Sc3In2Ga(100) (space group #123), In2Ga termination above 3 Sc
functional: r²SCAN
work function φ: 4.3 eV

Ti2InN MAX phase(10-10), a half layer of N termination above Ti2In
functional: r²SCAN
surface energy σ: 1.9 J/m^2

Ir3Ge(101) (space group #140), Ir termination above IrGe
functional: r²SCAN
perpendicular relaxation of the outermost iridium atoms away from the slab's central plane: -0.20 Å

A15 Nb3Te(111), a half layer of Te termination above 3 Nb
functional: r²SCAN
work function φ: 3.7 eV

NiCrO4 (space group Cmcm), (110) surface, ending in O over Cr and 2 O, from the bulk band edges
functional: r²SCAN+U
ionisation energy: 9.4 eV

NbCoRuPt(100) (space group #47), CoRu termination above NbPt
functional: r²SCAN
work function φ: 4.3 eV

Re2N(10-10) (space group #194), Re2N termination above Re2N
functional: r²SCAN
perpendicular relaxation of the outermost rhenium atoms away from the slab's central plane: -0.13 Å
perpendicular relaxation of the outermost nitrogen atoms away from the slab's central plane: -0.10 Å

AgCu2PS4 (space group #31), N incorporated on the S sublattice, Wyckoff 2a (0, 0.13, 0.59), at the chemical potential limit that most favors the defect
functional: r²SCAN with HSE06 band edges
remark: further charges may be stable
formation energy E_f of the defect with charge +1 for a Fermi level at the top of the valence band: 3.23 eV
formation energy E_f of the defect with charge 0 for a Fermi level at the top of the valence band: 2.26 eV
formation energy E_f of the defect with charge -1 for a Fermi level at the top of the valence band: 2.70 eV

BaCuN(001) (space group #15), a half layer of Ba termination above Ba and N
functional: r²SCAN
surface energy σ: 0.7 J/m^2

tetragonal SrHfO3 (space group I4/mcm), neutral O vacancy, site 4a at 0 0 0.25, O-rich
functional: r²SCAN
E_form: 7.1 eV

Ti2Ta2C3(201) (space group #12), Ti termination above C
functional: r²SCAN
surface energy σ: 2.4 J/m^2

Si, Al on a lattice site next to interstitial H
functional: HSE06
binding energy of the complex for Al_{Si}[-] + H_{i}[+] → (Al_{Si}-H_{i})[0] (positive if bound): 1.04 eV